When the Ca2BiF (001) surface (P2_1/c, monoclinic) (3.4 Å thin film) is calculated with HSE06, the electron affinity χ is 2.51 eV.

When the SrPb2Te3 (11-20) surface (P-3m1, trigonal) (11.5 Å thin film) is calculated with r²SCAN, the electron affinity χ is 3.38 eV.